First-principles data

amorphous form of InGaZnO4, O atom (bonded to 2 In and 1 Ga at 1.91 to 2.07 Å), defect-free, quenched sample 5
functional: r²SCAN with semicore states
remark: such values missed their lab check; a learned potential made the glass
quadrupole coupling C_Q of ¹⁷O: 6.12 MHz

amorphous 10:1:1 indium-gallium-zinc oxide, O atom (bonded to 3 In and 1 Ga at 1.97 to 2.26 Å), defect-free, quenched sample 3
functional: HSE06 on r²SCAN geometries
remark: such values missed their lab check; a learned potential made the glass
quadrupole coupling C_Q of ¹⁷O: 1.61 MHz

amorphous 5:1:3 indium-gallium-zinc oxide, O atom (neighbours Zn at 2.04 Å (which has 4 O), Zn at 2.05 Å (4 O), In at 2.11 Å (5 O), In at 2.16 Å (5 O); 2.51 Å from the defect) at an O vacancy holding two H (charge 0; as two H on metals; the missing O was bonded to 3 In and 1 Zn; nearest metals In at 2.0 Å, In at 2.5 Å, Zn at 2.5 Å, In at 2.7 Å and In at 2.8 Å)
functional: HSE06 on r²SCAN geometries
remark: such values missed their lab check; a learned potential made the glass; includes a lasting rearrangement of the glass
quadrupole coupling C_Q of ¹⁷O: 1.94 MHz
field-gradient asymmetry η: 0.47

amorphous 2:1:1 indium-gallium-zinc oxide, O atom (bonded to 3 In and 1 Zn; 3.16 Å from the defect) at interstitial H (charge -1; as a hydroxyl; nearest metals In at 2.6 Å, In at 2.7 Å, Zn at 2.8 Å, Ga at 2.8 Å and Zn at 3.2 Å)
functional: LAK on r²SCAN geometries
remark: such values missed their lab check; a learned potential made the glass; it may ionize in a larger cell; metals trap two of the electrons, and in HSE06 such forms are almost never as stable as charge +1
quadrupole coupling C_Q of ¹⁷O: -1.22 MHz

amorphous 4:2:3 indium-gallium-zinc oxide, O atom (bonded to 3 In and 1 Ga; 3.08 Å from the defect) at an O vacancy holding one H (charge -1; as H on metal; the missing O was bonded to 2 In and 2 Zn; nearest metals In at 2.1 Å, Zn at 2.2 Å, Zn at 2.3 Å, In at 2.4 Å and In at 2.8 Å)
functional: LAK on r²SCAN geometries
remark: such values missed their lab check; a learned potential made the glass; it may ionize in a larger cell; metals trap two of the electrons, and in HSE06 such forms are almost never as stable as charge +1; the sign means little, as η is near 1
quadrupole coupling C_Q of ¹⁷O: -2.71 MHz

amorphous form of In2O3, O atom (bonded to 4 In; 2.45 Å from the defect) at interstitial H (charge -1; as H on metal; nearest metals In at 1.9 Å, In at 2.0 Å, In at 2.8 Å, In at 2.8 Å and In at 3.3 Å)
functional: LAK on r²SCAN geometries
remark: such values missed their lab check; a learned potential made the glass; usually not the lowest form at this charge
quadrupole coupling C_Q of ¹⁷O: -2.72 MHz

amorphous 2:1:3 indium-gallium-zinc oxide, O atom (neighbours Ga at 1.86 Å (which has 4 O), Zn at 2.10 Å (4 O), Zn at 2.19 Å (4 O), In at 2.19 Å (5 O); 2.37 Å from the defect) at an O vacancy (charge 0; the missing O was bonded to 2 In, 1 Ga and 1 Zn; nearest metals In at 1.9 Å, In at 2.2 Å, Ga at 2.4 Å, Zn at 3.0 Å and Zn at 3.4 Å)
functional: HSE06 on r²SCAN geometries
remark: such values missed their lab check; a learned potential made the glass; includes a lasting rearrangement of the glass
quadrupole coupling C_Q of ¹⁷O: -2.03 MHz
field-gradient asymmetry η: 0.69

amorphous In-Ga-Zn oxide (In:Ga:Zn = 1:1:2), O atom (bonded to 1 In, 1 Ga and 2 Zn at 1.86 to 2.24 Å), defect-free, quenched sample 5
functional: LAK on r²SCAN geometries
remark: such values missed their lab check; a learned potential made the glass
quadrupole coupling C_Q of ¹⁷O: 3.25 MHz

amorphous 1:3:6 indium-gallium-zinc oxide, O atom (bonded to 4 Zn; 3.56 Å from the defect) at an O vacancy (charge +2; the missing O was bonded to 1 Ga and 3 Zn; nearest metals Zn at 2.1 Å, Ga at 2.3 Å, Zn at 2.5 Å, Zn at 2.6 Å and Zn at 3.1 Å)
functional: r2SCAN meta-GGA
remark: such values missed their lab check; a learned potential made the glass; includes a lasting rearrangement of the glass
quadrupole coupling C_Q of ¹⁷O: 2.27 MHz
field-gradient asymmetry η: 0.72

amorphous 5:1:6 indium-gallium-zinc oxide, O atom (bonded to 2 In and 1 Zn; to 2 In and 2 Zn without the defect; 3.73 Å from the defect) at interstitial H (charge +1; as a hydroxyl; nearest metals Zn at 2.5 Å, Zn at 2.6 Å, In at 2.7 Å, In at 3.0 Å and Zn at 3.3 Å)
functional: HSE06 on r²SCAN geometries
remark: such values missed their lab check; a learned potential made the glass
quadrupole coupling C_Q of ¹⁷O: 4.64 MHz

amorphous In-Ga-Zn oxide (In:Ga:Zn = 1:1:4), O atom (bonded to 3 In and 1 Zn at 2.15 to 2.39 Å), defect-free, quenched sample 4
functional: LAK on r²SCAN geometries
remark: such values missed their lab check; a learned potential made the glass
quadrupole coupling C_Q of ¹⁷O: 1.28 MHz

amorphous Ga-Zn-O with Ga:Zn = 2:1, O atom (bonded to 3 Ga; 3.24 Å from the defect) at an O vacancy (charge 0; the missing O was bonded to 2 Ga and 1 Zn; nearest metals Ga at 1.5 Å, Ga at 1.7 Å, Zn at 2.2 Å, Ga at 3.2 Å and Ga at 3.3 Å)
functional: LAK on r²SCAN geometries
remark: such values missed their lab check; a learned potential made the glass
quadrupole coupling C_Q of ¹⁷O: 5.18 MHz